Simulation summary

When a 6-layer WSe2 stack with stacking sequence AbA CaC BcB CaC AbA BcB from bottom to top (stacking order: bottom → top, anions: uppercase) is calculated with rev-vdW-DF2 (remark: not checked against measurements), the change in average atomic-site electrostatic potential from layer 1 to layer 2 (numbered from the bottom up) is 62.3 mV, the change in average atomic-site electrostatic potential from layer 2 to layer 3 (numbered from the bottom up) is 52.3 mV, the change in average atomic-site electrostatic potential from layer 3 to layer 4 (numbered from the bottom up) is -52.2 mV, the change in average atomic-site electrostatic potential from layer 4 to layer 5 (numbered from the bottom up) is -53.6 mV and the change in average atomic-site electrostatic potential from layer 5 to layer 6 (numbered from the bottom up) is -62.2 mV.
We ran optB86b-vdW on a 4-layer stack of GaSe in AbbA BaaB AbbA BaaB stacking (sites lettered from the bottom, anions in capitals) (remark: not checked against measurements) and found that its change in average atomic-site electrostatic potential from layer 1 to layer 2 (numbered from the bottom up) is 10.9 mV, its change in average atomic-site electrostatic potential from layer 2 to layer 3 (numbered from the bottom up) is 0.0 mV and its change in average atomic-site electrostatic potential from layer 3 to layer 4 (numbered from the bottom up) is -10.9 mV.